ZnCd$_{3}$SeTe$_{3}$ (space group Pmm2) | DFT (PBEsol) | bulk modulus: 46 GPa
tetragonal antiperovskite Li$_{2}$HOCl | r2SCAN+D3(BJ) (remark: without LO-TO splitting) | top optical phonon: 3779 cm-1
AlAsSiS (space group P3m1) | PBEsol0 | calculated smallest direct gap: 3.301 eV
CsCuC$_{2}$ (space group P4/mmm) | MACE-MPA-0 (machine-learned potential) | elastic constant C11: 33.58 GPa | elastic constant C12: 22.14 GPa | elastic constant C13: -2.10 GPa | elastic constant C33: 250.2 GPa | elastic constant C44: -1.07 GPa
SbTe$_{5}$ (space group P2/m), (001)-plane biaxial strain: +1% | DFT (LDA) | lowest optical phonon at the zone centre (negative if imaginary): 21.61 cm⁻¹
Sc$_{2}$In$_{2}$S (space group R-3m) | PET-MAD-S 1.6 (machine-learned potential) | volume: 22.3 Å³/atom
ordered ZrS$_{0.5}$Se$_{1.5}$ (space group C2/m) | rVV10 | calculated band gap: 0.33 eV
LaPdAs (space group I4$_{1}$md) | DFT (r2SCAN) | volume: 22.8 Å³/atom
SbSeBr (space group P3m1) | PET-OMAD-S+D3(BJ) (machine-learned potential) | mean lattice thermal conductivity at 300 K: 2.363 W/(m K) | lattice thermal conductivity across the c axis at 300 K: 2.941 W/(m K) | lattice thermal conductivity along the c axis at 300 K: 1.208 W/(m K) | mean lattice thermal conductivity at 300 K with a single isotope of each element: 2.382 W/(m K)
ordered ZnS$_{0.5}$Se$_{0.5}$ (space group Pmc2$_{1}$) | Stillinger-Weber (force field) | volume: 21.5 Å³/atom
Sc3ZrO (space group Pm-3m) | AM05 | density of states within about 0.2 eV of the Fermi level: 1.436 states/eV per atom
ordered W$_{0.25}$Mo$_{0.75}$ (space group Immm) | DFT (PBEsol) | volume: 15.4 Å³/atom
Sr$_{3}$HfTi$_{2}$Pt$_{6}$ (space group Cmmm) | DFT (PBEsol) | longitudinal speed of sound in a polycrystal: 3.626 km/s | transverse speed of sound in a polycrystal: 1.784 km/s | elastic Debye temperature: 220.4 K
Sr$_{2}$BaCd (space group P4mm) | DFT (PBEsol) (remark: without LO-TO splitting) | top optical phonon: 100 cm-1
AgO (space group P4$_{2}$/mmc) | DFT (r2SCAN) | elastic constant C13: 119.0 GPa | elastic constant C33: 224.6 GPa | elastic constant C44: 3.28 GPa | Poisson's ratio (Hill average): 0.468
Zr$_{2}$TaNb$_{5}$S$_{12}$ (space group P1) | DFT (LDA) | calculated band gap: 0.41 eV